Computed values

With r2SCAN, we obtain for KYMo2O8 (#164) a distance to the next valence band of 0.00 eV.

Calculations on AgAlBr2Cl2 (#1) with r2SCAN+rVV10 yield a distance to the next valence band of 0.07 eV.

Calculations on CeHf7O16 (#2) with r2SCAN yield a distance to the next valence band of 0.03 eV.

With r2SCAN+rVV10, we obtain for Cs2CuNbS4 (#70) a distance to the next valence band of 0.10 eV.